α-cristobalite SiO2(101) surface with 4.9 single silanols/nm², etch step (*O)SiF3 + CH3F(g) → *OCH3 + SiF4(g) (CH3F breaking the last Si-O back bond; once the site has reacted with 2 HF), 1.63 nm² cell
functional: RPBE//r2SCAN+rVV10
remark: r2SCAN+rVV10 missed its lab check on barriers; a higher saddle may lie on the way; the saddle covers only a later part of the step
activation barrier relative to the adsorbed reactants: 3.44 eV
transition-state energy relative to the separated reactants: 3.44 eV

Si(110):H, reaction SiH3CH3(g) + H* → SiH2CH3* + H2(g) (exchange with a surface group; the molecule's Si atom gives one of its own H atoms to the leaving group, and takes the surface's) at a surface Si atom, 1.25 nm² cell
functional: r2SCAN+rVV10
remark: not checked against measurements; a lower path may exist
energy barrier relative to the adsorbed reactants: 2.54 eV
transition-state energy relative to the separated reactants: 2.34 eV
reverse barrier from the adsorbed products: 2.42 eV
overall barrier height including desorption, max(E_j − E_i) over all states i and later states j: 2.54 eV

NH2/NH-terminated amorphous Si3N4 (4.3 NH2/nm², 4.3 NH/nm²), reaction C2H3O2* + H2O → AcOH + OH* at a full inhibitor layer of acetic acid (bound by AcOH + NH2* → C2H3O2* + NH3; 4.3 per nm²), 1.16 nm² cell
functional: optB88-vdW//r2SCAN+rVV10
remark: r2SCAN+rVV10 missed its lab check on layers' densities and losses; its edge-sharing tetrahedra may be unusually reactive; one patch of a glass that a learned potential made; the saddle covers only part of the step; the slab has a lower form; the top comes before the co-reactant splits
activation energy from the adsorbed state: 0.91 eV
transition-state energy relative to the separated reactants: 0.28 eV

clean Si(001)-(2×1), reaction Ge2H6(g) → Ge2H5* + H* (dissociative adsorption) at the two atoms of one dimer (bare Ge and bare Ge), 2.36 nm² cell
functional: HSE06-D3(BJ)//r2SCAN+rVV10
remark: r2SCAN+rVV10 missed its lab check on barriers; a barrierless path may exist
activation barrier relative to the adsorbed state: 0.71 eV
transition-state energy relative to the separated reactants: -0.21 eV
activation energy of the reverse reaction: 2.10 eV
overall activation energy, largest rise from any state to a later one: 0.71 eV

amorphous C96H54 (a-C:H, [H] = 36 at.%), reaction C=C + H2O → C(OH)-CH of one molecule with one C=C bond, at the bond with the lowest transition state found
functional: r2SCAN+rVV10
remark: barely checked against measurements; the glass is a bond-switching model; probably about 0.2 eV too low, to judge by coupled cluster on molecules
energy barrier relative to the most stable pre-reaction complex at the bond: 1.80 eV

amorphous Al2O3 with 7.2 OH per nm², reaction SiHCl3 → SiHCl2* + Cl*, 1.11 nm² cell
functional: HSE06-D3(BJ)//r2SCAN+rVV10
remark: r2SCAN+rVV10 missed its lab check on barriers; includes a surface proton's move; one patch of a glass that a learned potential made; other bonds change too; the slab has a lower form
activation energy from the adsorbed state: 0.24 eV

amorphous TiO2 surface with an OH density of 4.1 nm⁻², reaction O-H* + Ru(tmm)(CO)3 → O-Ru(CO)3(tmm·H)* (Ru(tmm)(CO)3 = tricarbonyl(trimethylenemethane)ruthenium), 1.46 nm² cell
functional: rev-vdW-DF2//r2SCAN+rVV10
remark: r2SCAN+rVV10 missed its lab check on barriers; one patch of a glass that a learned potential made
activation energy from the adsorbed state: 1.03 eV
transition-state energy relative to the separated reactants: 0.35 eV

otherwise H-covered Ge(110), reaction Si3H8(g) → Si2H5* + SiH3* (dissociative adsorption) at two bonded surface atoms (bare Ge and bare Ge), 1.36 nm² cell
functional: HSE06-D3(BJ)//r2SCAN+rVV10
remark: r2SCAN+rVV10 missed its lab check on barriers
activation barrier relative to the adsorbed state: 0.81 eV
transition-state energy relative to the separated reactants: 0.04 eV
activation energy of the reverse reaction: 2.32 eV
overall activation energy, largest rise from any state to a later one: 0.81 eV

TiN(111) ending in a complete oxygen layer at the would-be nitrogen sites, with every third O atom bonded to H, reaction O-H* + Hf(NO3)4 → O-Hf(NO3)3* + HNO3, 0.93 nm² cell
functional: r2SCAN+rVV10
remark: this method missed its lab check on barriers; a lower path may exist; includes a rearrangement of the surface
activation energy from the adsorbed state: 1.24 eV

Cu (111), bare, reaction MoF6 → MoF5* + F*, 0.88 nm² cell
functional: r2SCAN+rVV10
remark: this method missed its lab check on barriers
activation energy from the adsorbed state: 0.82 eV
transition-state energy relative to the separated reactants: -0.73 eV